Simulation summary

DFT (PBEsol) gives a film, in (111) orientation, of CoSi2 (thickness: approx. 12 Å) a work function of 5.05 eV.
DFT (PBEsol) predicts that tetragonal SrHfBi6 [P4/mmm] has a formation energy of -0.19 eV per atom.